Simulation summary

CaSc2Si2O8 (P-3c1), -1.6% biaxial strain in the (0001) plane | PBE | length of lattice vector a 5.284 angstrom | cell parameter along the c axis 15.73 angstrom | density ρ 2.742 g/cm3 | mean nearest-neighbour (NN) spacing 1.745 angstrom | shortest Ca–neighbor distance in the first coordination shell 2.416 angstrom | maximum first-shell Ca–neighbour separation r_max 2.416 angstrom
Sn2Ge3Se2Te3 (Cm) | PBEsol | length of lattice vector a 21.96 angstrom | cell parameter along the b axis 4.178 angstrom | cell parameter along the c axis 6.019 angstrom | density ρ 6.212 g/cm3 | mean nearest-neighbour (NN) spacing 2.768 angstrom | ∠(a, c) of the conventional cell 105.4 degrees